{"compound": "BaMg6Cd2", "space_group": "P4/mmm", "method": "DFT (r2SCAN)", "interband ε2 (3 eV)": 5.0, "interband ε2 (5 eV)": 1.5}
{"compound": "Fe2Co4Zn2C", "space_group": "I4/mmm", "method": "DFT (r2SCAN)", "interband ε2 (0.5 eV)": 50, "interband ε2 (0.75 eV)": 53, "interband ε2 (1 eV)": 42, "interband ε2 (1.25 eV)": 28, "interband ε2 (1.5 eV)": 21, "interband ε2 (2 eV)": 19}
{"compound": "Ba2AgAuSb2", "space_group": "P-6m2", "method": "r²SCAN+rVV10", "interband ε2 (0.5 eV)": 8.9, "interband ε2 (0.75 eV)": 4.9, "interband ε2 (1 eV)": 4.5, "interband ε2 (1.25 eV)": 4.4, "interband ε2 (1.5 eV)": 5.4, "interband ε2 (2 eV)": 22}
{"compound": "D022 NbAl3", "space_group": "I4/mmm", "method": "DFT (r2SCAN)", "interband ε2 (3 eV)": 33, "interband ε2 (5 eV)": 16}